{"formula": "a 5-atom Zn cluster on α-cristobalite SiO2(101) with 4.9 single silanols per nm²", "case": "unreacted with the surface", "xc": "rev-vdW-DF2", "remark": "the same calculation in r2SCAN+rVV10 missed its lab check; a larger cell may hold a lower, longer shape; the flat form isn't level", "relative energy of the upright or heaped isomer with respect to the flat-lying isomer [eV]": -0.22}
{"formula": "a 6-atom In cluster on β-Si3N4(10-10) with 4.5 NH2 and 4.5 NH per nm²", "case": "unreacted with the surface", "xc": "PBEsol", "remark": "the same calculation in r2SCAN+rVV10 missed its lab check; the flat form may be barely stable, or a saddle; the flat form isn't level", "relative energy of the upright or heaped isomer with respect to the flat-lying isomer [eV]": -1.33}
{"formula": "supported Fe_5 cluster on bare TiC(100)", "case": "without surface reaction", "xc": "RPBE", "remark": "the same calculation in r2SCAN+rVV10 missed its lab check; its magnetic state differs between methods", "relative energy of the upright or heaped isomer with respect to the flat-lying isomer [eV]": -0.59}
{"formula": "a 4-atom Zn cluster on θ-TaN(0001), with a full layer of NH in the places of the next N", "case": "unreacted with the surface", "xc": "PBEsol", "remark": "the same calculation in r2SCAN+rVV10 missed its lab check; a larger cell may hold a lower, longer shape; an idealized termination", "relative energy of the upright or heaped isomer with respect to the flat-lying isomer [eV]": -0.64}
{"formula": "4-atom Pd cluster on CH3-terminated Si(111), with one CH3 per top-layer Si atom", "case": "without surface reaction", "xc": "PBEsol", "remark": "the same calculation in r2SCAN+rVV10 missed its lab check; an atom lies within the surface; the lowest form lies wholly beneath the top layer; the two forms lie at unlike depths, so it's no preference of shape; the flat form isn't level", "relative energy of the upright or heaped isomer with respect to the flat-lying isomer [eV]": 7.88}
{"formula": "adsorbed Nb5 cluster on otherwise adsorbate-free wurtzite ZnO(10-10)", "case": "without surface reaction", "xc": "r2SCAN+rVV10", "remark": "this method missed its lab check; a larger cell may hold a lower, longer shape; rests on an intact structure that is metastable against reacting with the surface; the flat form isn't level", "relative energy of the upright or heaped isomer with respect to the flat-lying isomer [eV]": 0.07}
{"formula": "In4 cluster adsorbed on the bare WC(0001) surface with W termination", "case": "without surface reaction", "xc": "r2SCAN+rVV10", "remark": "this method missed its lab check; a larger cell may hold a lower, longer shape", "relative energy of the upright or heaped isomer with respect to the flat-lying isomer [eV]": 1.37}
{"formula": "adsorbed rhenium cluster of 5 atoms on clean monoclinic HfO2(-111)", "case": "without surface reaction", "xc": "rev-vdW-DF2", "remark": "the same calculation in r2SCAN+rVV10 missed its lab check; the flat form isn't level", "relative energy of the upright or heaped isomer with respect to the flat-lying isomer [eV]": -1.85}
{"formula": "cluster of 4 Co atoms on the bare (010) surface of α-MoO3", "case": "without surface reaction", "xc": "HSE06+D3(BJ)//r2SCAN+rVV10", "remark": "the same calculation in r2SCAN+rVV10 missed its lab check; may include a change of the surface itself; an atom lies within the surface; the program warned about an electronic state; the flat form isn't level", "relative energy of the upright or heaped isomer with respect to the flat-lying isomer [eV]": -0.05}
{"formula": "5-atom magnesium cluster on the (110) surface of molybdenum", "case": "without surface reaction", "xc": "r2SCAN+rVV10", "remark": "this method missed its lab check", "relative energy of the upright or heaped isomer with respect to the flat-lying isomer [eV]": 1.49}
{"formula": "6-atom manganese cluster on the (100) surface of copper", "case": "without surface reaction", "xc": "r2SCAN+rVV10", "remark": "this method missed its lab check; a larger cell may hold a lower, longer shape", "relative energy of the upright or heaped isomer with respect to the flat-lying isomer [eV]": 0.91}
{"formula": "a 2-atom Sb cluster on monolayer MoTe2", "case": "unreacted with the surface", "xc": "r2SCAN+rVV10", "remark": "this method missed its lab check", "relative energy of the upright or heaped isomer with respect to the flat-lying isomer [eV]": 0.08}
{"formula": "adsorbed iridium cluster of 4 atoms on clean monoclinic ZrO2(-111)", "case": "without surface reaction", "xc": "HSE06+D3(BJ)//r2SCAN+rVV10", "remark": "the same calculation in r2SCAN+rVV10 missed its lab check", "relative energy of the upright or heaped isomer with respect to the flat-lying isomer [eV]": -0.59}
{"formula": "5-atom titanium cluster on the (111) surface of platinum", "case": "without surface reaction", "xc": "PBEsol", "remark": "the same calculation in r2SCAN+rVV10 missed its lab check; a larger cell may hold a lower, longer shape", "relative energy of the upright or heaped isomer with respect to the flat-lying isomer [eV]": 1.91}
{"formula": "a 3-atom Sn cluster on bare NiAl(110)", "case": "unreacted with the surface", "xc": "r2SCAN+rVV10", "remark": "this method missed its lab check", "relative energy of the upright or heaped isomer with respect to the flat-lying isomer [eV]": 1.44}
{"formula": "2-atom antimony cluster adsorbed on the hydrogen-passivated 4H-SiC(0001) surface (one H per outermost Si)", "case": "without surface reaction", "xc": "r2SCAN+rVV10", "remark": "this method missed its lab check", "relative energy of the upright or heaped isomer with respect to the flat-lying isomer [eV]": 0.03}
{"formula": "supported Mn_6 cluster on bare ZrN(100)", "case": "without surface reaction", "xc": "r2SCAN+rVV10", "remark": "this method missed its lab check", "relative energy of the upright or heaped isomer with respect to the flat-lying isomer [eV]": -0.08}
{"formula": "a 4-atom Pd cluster on Rh(111)", "case": "unreacted with the surface", "xc": "r2SCAN+rVV10", "remark": "this method missed its lab check; a larger cell may hold a lower, longer shape; the slab's magnetism may be an artefact", "relative energy of the upright or heaped isomer with respect to the flat-lying isomer [eV]": 1.40}
{"formula": "a 4-atom In cluster on bare GaAs(110)", "case": "unreacted with the surface", "xc": "HSE06+D3(BJ)//r2SCAN+rVV10", "remark": "the same calculation in r2SCAN+rVV10 missed its lab check; the flat form isn't level", "relative energy of the upright or heaped isomer with respect to the flat-lying isomer [eV]": 1.03}
{"formula": "a 3-atom Au cluster on bare rutile TiO2(110)", "case": "unreacted with the surface", "xc": "rev-vdW-DF2", "remark": "the same calculation in r2SCAN+rVV10 missed its lab check; depends on the slab's thickness", "relative energy of the upright or heaped isomer with respect to the flat-lying isomer [eV]": -0.28}
{"formula": "6-atom zinc cluster on the (111) surface of iridium", "case": "without surface reaction", "xc": "r2SCAN+rVV10", "remark": "this method missed its lab check", "relative energy of the upright or heaped isomer with respect to the flat-lying isomer [eV]": 0.91}
{"formula": "a 2-atom Zn cluster on bare InP(110)", "case": "unreacted with the surface", "xc": "HSE06+D3(BJ)//r2SCAN+rVV10", "remark": "the same calculation in r2SCAN+rVV10 missed its lab check", "relative energy of the upright or heaped isomer with respect to the flat-lying isomer [eV]": 0.46}
{"formula": "adsorbed zinc cluster of 6 atoms on single-layer MoSe2", "case": "without surface reaction", "xc": "HSE06+D3(BJ)//r2SCAN+rVV10", "remark": "the same calculation in r2SCAN+rVV10 missed its lab check; a larger cell may hold a lower, longer shape", "relative energy of the upright or heaped isomer with respect to the flat-lying isomer [eV]": 0.45}
{"formula": "Nb_4 on bare Ge(100)-p(2×2) with tilted (buckled) dimers", "case": "without surface reaction", "xc": "r2SCAN+rVV10", "remark": "this method missed its lab check; an atom lies within the surface; may include a change of the surface itself; the flat form isn't level", "relative energy of the upright or heaped isomer with respect to the flat-lying isomer [eV]": 1.47}